We ran r2SCAN+rVV10 with HSE06 band edges on a film of trigonal SnSe2(0001) on trigonal MgBr2(0001) and found that its valence band offset (SnSe2 relative to MgBr2) is 1.51 eV and its conduction band offset (SnSe2 relative to MgBr2) is -2.68 eV. When a film of rhombohedral LiCoO2(10-14) on cubic InP(110) is calculated with r2SCAN+rVV10 with HSE06 band edges, the valence band offset (LiCoO2 relative to InP) is -0.977 eV and the conduction band offset (LiCoO2 relative to InP) is 1.89 eV. When hexagonal Sc5W2AlB8C2 (P-6m2) is calculated with r2SCAN+rVV10, the calculated band gap E_g is 0.0 eV. We ran r2SCAN+rVV10 with HSE06 band edges on a film of hexagonal PbI2(0001) [4H polytype] on trigonal La2O3(0001) and found that its valence band offset (PbI2 relative to La2O3) is -0.190 eV and its conduction band offset (PbI2 relative to La2O3) is -3.27 eV. We ran r2SCAN+rVV10 with HSE06 band edges on a film of α-CaF2(111) on trigonal La2O3(0001), fit 3 and found that its valence band offset (CaF2 relative to La2O3) is -3.44 eV and its conduction band offset (CaF2 relative to La2O3) is 0.780 eV. We ran r2SCAN+rVV10 with HSE06 band edges on a film of hexagonal BN(0001) on rhombohedral ZnTiO3(0001), fit 3 and found that its valence band offset (BN relative to ZnTiO3) is 0.356 eV and its conduction band offset (BN relative to ZnTiO3) is 1.11 eV. We ran GGA-PBEsol on tetragonal Ti2ReCo2Be (P4/mmm) and found that its net spin moment is 0.0 Bohr magnetons per atom. When the orthorhombic AuSn4(010)/orthorhombic MoP2(010) interface is calculated with r2SCAN+rVV10, the W_sep is 1.13 J m-2, the d_min (film–substrate) is 2.42 angstrom and the ΔΦ (AuSn4 relative to MoP2) is -0.648 eV. When Pm-3m NbIr3(110) on P42/mnm SnO2(110) is calculated with r2SCAN+rVV10 with HSE06 band edges (remark: this method failed a lab check: a barrier's change between two metals on one substrate), the electron injection barrier is -0.0411 eV and the hole injection barrier is 2.89 eV. When a film of cubic NaCl(100) on tetragonal LaCuOS(001), fit 2 is calculated with r2SCAN+rVV10 with HSE06 band edges, the valence band offset (NaCl relative to LaCuOS) is -3.52 eV and the conduction band offset (NaCl relative to LaCuOS) is 0.311 eV. We ran r2SCAN+rVV10 with HSE06 band edges on a film of cubic BaS(100) on B1 LiF(100) and found that its valence band offset (BaS relative to LiF) is 4.70 eV and its conduction band offset (BaS relative to LiF) is -4.08 eV. When a film of TiO2(100) (P42/mnm) on rhombohedral Al2O3(01-12) is calculated with r2SCAN+rVV10 with HSE06 band edges, the valence band offset (TiO2 relative to Al2O3) is 0.382 eV and the conduction band offset (TiO2 relative to Al2O3) is -4.44 eV. We ran r2SCAN+rVV10 with HSE06 band edges on a film of monoclinic InTaO4(110) on cubic InP(110) and found that its valence band offset (InTaO4 relative to InP) is -2.58 eV and its conduction band offset (InTaO4 relative to InP) is 1.40 eV. When the B1 KF(100)/orthorhombic perovskite BaTiO3(100) interface is calculated with r2SCAN+rVV10, the W_sep is 0.719 J m-2, the d_min (film–substrate) is 2.00 angstrom and the dipole-induced potential shift at the interface is -2.90 eV. When the cubic RbCl(110)/zircon-type HfSiO4(100) interface, fit 3 is calculated with r2SCAN+rVV10, the W_sep is 0.477 J m-2, the d_min (film–substrate) is 2.58 angstrom and the dipole-induced potential shift at the interface is -1.42 eV. When the orthorhombic ZnSiN2(100)/orthorhombic AlGaN2(010) [wurtzite (10-10)] interface is calculated with r2SCAN+rVV10, the W_sep is 4.17 J m-2, the d_min (film–substrate) is 1.78 angstrom and the dipole-induced potential shift at the interface is 0.374 eV. When hexagonal YGa3 (P63/mmc) is calculated with r²SCAN, the bulk modulus B_0 is 78 GPa. We ran HSE06 + SOC on the Sn0.09375Ge0.90625–Sn0.125Ge0.875 heterointerface grown on Ge(110) and found that its conduction band offset (Sn0.125Ge0.875 relative to Sn0.09375Ge0.90625) is -0.0405 eV, its valence band offset (Sn0.09375Ge0.90625 relative to Sn0.125Ge0.875) is -0.0582 eV, its calculated bandgap of Sn0.09375Ge0.90625 is 0.364 eV and its calculated bandgap of Sn0.125Ge0.875 is 0.266 eV. When the Cu3Au-type NbIr3(110)/cubic BAs(110) interface is calculated with r2SCAN+rVV10 (remark: this method failed a lab check: work of separation), the W_sep is 3.92 J m-2. We ran r2SCAN+rVV10 with HSE06 band edges on P-3m1 La2O2S(0001) on P-3m1 La2O3(0001) and found that its valence band offset (La2O2S relative to La2O3) is 0.758 eV and its conduction band offset (La2O2S relative to La2O3) is -0.433 eV. When the Ga0.1875In0.8125As–In0.5Ga0.5As0.875P0.125 heterointerface grown on InP(001) is calculated with HSE06 + SOC, the conduction band offset (In0.5Ga0.5As0.875P0.125 relative to Ga0.1875In0.8125As) is 0.209 eV, the valence band offset (Ga0.1875In0.8125As relative to In0.5Ga0.5As0.875P0.125) is 0.117 eV, the calculated bandgap of Ga0.1875In0.8125As is 0.421 eV and the calculated bandgap of In0.5Ga0.5As0.875P0.125 is 0.747 eV. When ML MoSSe (S side down) contacted by VN(100) is calculated with r2SCAN+rVV10 with HSE06 band edges (remark: this method failed a lab check: a barrier's change between two contacts, against spectra), the electron injection barrier is 0.192 eV and the hole injection barrier is 1.76 eV. We ran r2SCAN+rVV10 on F-43m CuI(111)A on R-3m B(10-11) and found that its d_min (film–substrate) is 2.05 angstrom and its dipole-induced potential shift at the interface is -0.877 eV. When the rhombohedral PdCoO2(01-12)/cubic NbO(110) interface is calculated with r2SCAN+rVV10, the W_sep is 2.76 J m-2, the d_min (film–substrate) is 1.93 angstrom and the ΔΦ (PdCoO2 relative to NbO) is 2.60 eV. We ran r2SCAN+rVV10 with HSE06 band edges on a film of orthorhombic AlGaN2(100) [wurtzite (11-20)] on t-ZrO2(100) and found that its valence band offset (AlGaN2 relative to ZrO2) is 1.90 eV and its conduction band offset (AlGaN2 relative to ZrO2) is 0.601 eV. We ran r2SCAN+rVV10 on the cubic BaMoO3(110)/monoclinic MoTe2(001) interface and found that its W_sep is 0.436 J m-2, its d_min (film–substrate) is 2.86 angstrom and its ΔΦ (BaMoO3 relative to MoTe2) is -1.19 eV. We ran r²SCAN on monoclinic SrAlGeN3 (P21) and found that its calculated density is 4.81 g/cc, its E_hull (compound itself excluded from the hull) is 0 meV atom⁻¹ and its crystal binding energy relative to isolated atoms is 4.96 eV atom⁻¹. We ran r2SCAN+rVV10 with HSE06 band edges on GeI2/phosphorene bilayer (remark: this method failed a lab check: barrier for holes) and found that its valence band offset (phosphorene relative to GeI2) is 0.883 eV. When a film of orthorhombic SrSnO3(010) on B3 BeTe(100), fit 2 is calculated with r2SCAN+rVV10 with HSE06 band edges, the valence band offset (SrSnO3 relative to BeTe) is -3.20 eV and the conduction band offset (SrSnO3 relative to BeTe) is -2.01 eV. We ran r2SCAN+rVV10 with HSE06 band edges on face-centered cubic Pt(111) deposited on layered LiNbO2(0001) (remark: this method failed a lab check: a barrier's change between two metals on one substrate) and found that its electron injection barrier is 2.23 eV and its hole injection barrier is 0.132 eV. When the tetragonal SnO2(100)/orthorhombic Sr2Nb2O7(010) interface is calculated with r2SCAN+rVV10, the W_sep is 0.586 J m-2, the d_min (film–substrate) is 2.27 angstrom and the dipole-induced potential shift at the interface is 1.07 eV. We ran r2SCAN with HSE06 band edges on HfNi on a-ZrO2 (remark: a learned potential made the glass; doubtful) and found that its hole injection barrier is 4.20 eV.